r²SCAN+U predicts that MnNa₂F₅ (P4/mmm, No. 123) has a density of 2.75 g/cm³ and an energy above competing phases of 159 meV/atom.
r2SCAN predicts that ordered RuPSe₀.₅S₀.₅ (P2₁, No. 4) has a density of 6.51 g/cm³, an energy above competing phases of 15 meV/atom and a cohesive energy of 4.86 eV/atom.
r2SCAN predicts that Cr2V3Se6 (R-3) has a density of 5.72 g/cm³, an energy above competing phases of 10 meV/atom and a cohesive energy of 4.25 eV/atom.
r2SCAN gives Mn₅Na₂Sb₄ (R3̄m, No. 166) an energy of formation of -0.24 eV/atom.
r²SCAN+U predicts that KCrWF7 (Cm) has a largest atomic moment of 2.29 μB, a magnetisation of 0.00 T and a lead of parallel spins over the best other order of -34 meV per magnetic atom.
r²SCAN+rVV10 predicts that AuPd₂CsS₄ (Cmmm, No. 65) has a density of 5.14 g/cm³, an energy above competing phases of 49 meV/atom and a cohesive energy of 3.77 eV/atom.
r²SCAN+rVV10 gives AgCuI2 (I-42d) a bulk modulus of 39 GPa.
r2SCAN predicts that ordered Cs₀.₅Na₀.₅BeF₃ (P2₁, No. 4) has a shear modulus of 12.6 GPa and a Young's modulus of 32 GPa.
r2SCAN gives TcK₂H₉ (R32, No. 155) a Bader charge of H of -0.30 e.
r2SCAN gives Rb2LiScSb2 (P-4m2) a volume of 34.0 Å³/atom.
r²SCANh gives LiLu5Ti2O12 (P-1) a calculated band gap of 4.86 eV.
rev-vdW-DF2 predicts that zinc fluoride (P4₂/nmc, No. 137) has a net moment of 0.00 μB/atom.
r2SCAN gives Li2AgBi (F-43m) a density of 7.01 g/cm³, an energy above competing phases of 31 meV/atom, a cohesive energy of 2.47 eV/atom and a states at Fermi level of 0.01 per eV per atom.
r²SCAN+U gives V₂TaCrO₆ (R3, No. 146) a volume of 10.7 Å³/atom.
PBE predicts that Al₂Cs₂S₃Br₂ (R32, No. 155) has a volume of 39.7 Å³/atom.
the RPA on formation and cohesion (on PBEsol's orbitals) predicts that orthorhombic magnesium silicon nitride (Pna2₁, No. 33) has a formation energy by the RPA of -1.28 eV per atom and a cohesive energy by the RPA of 5.12 eV per atom.
r²SCAN+D4 predicts that rhodium oxyhydroxide (Pca2₁, No. 29) has a volume of 8.2 Å³/atom.
r2SCAN predicts that WNaKO₂F₄ (P4/nmm, No. 129) has a net moment of 0.00 μB/atom.
r2SCAN predicts that Ta₅Eu₂O₉ (P4/mmm, No. 123) has a bulk modulus of 216 GPa.
HSE06 predicts that copper(I) cyanide (R3m, No. 160) has an energy of formation of 0.32 eV/atom. In experiments on CuCN (phase not stated), the formation enthalpy is 96.2 kJ/mol (298 K).
r2SCAN gives CrZnF₆ (R3̄, No. 148) a density of 4.02 g/cm³, an energy above competing phases of -38 meV/atom and a cohesive energy of 3.97 eV/atom.
r2SCAN gives BaPtAs (P63/mmc) a density of 8.66 g/cm³, an energy above competing phases of 26 meV/atom, a cohesive energy of 4.66 eV/atom and a states at Fermi level of 0.78 per eV per atom.
r²SCAN+U predicts that CeLiRb₂F₆ (Fm3̄m, No. 225) has a density of 4.33 g/cm³ and an energy above competing phases of 63 meV/atom.
HSEsol predicts that KPbBr3 (Cmcm) has a calculated least direct gap of 4.37 eV and a density of 4.86 g/cm³.
r²SCAN+U predicts that Mo₂MnO₈ (P1̄, No. 2) has a volume of 11.1 Å³/atom.
r²SCAN+rVV10 gives MoTaTe₂Se₂ (P3̄m1, No. 164) a net moment of 0.12 μB/atom.
r2SCAN predicts that lithium thiogermanate (P4₂/nmc, No. 137) has a density of 2.13 g/cm³, an energy above competing phases of -22 meV/atom and a cohesive energy of 3.66 eV/atom. When Li4GeS4 (orthorhombic, Pnma) is measured, the density is 2.255 g/cm³ (calculated from X-ray cell).
r2SCAN gives Ru₂LaRbO₇ (P4/mmm, No. 123) a calculated band gap of 0.87 eV.
r2SCAN gives Co₃Cu₃O₈ (C222₁, No. 20) a calculated least direct gap of 0.13 eV.
r2SCAN gives Ru₂SiS₄ (Fd3̄m, No. 227) an energy of formation of -0.41 eV/atom.
HSE06 predicts that ZrTi2N3I3 (P21/m) has a calculated least direct gap of 1.10 eV.
r²SCAN+rVV10 predicts that GdCl (P-3m1) has a density of 5.67 g/cm³, an energy above competing phases of -2 meV/atom, a cohesive energy of 4.63 eV/atom and a states at Fermi level of 0.21 per eV per atom.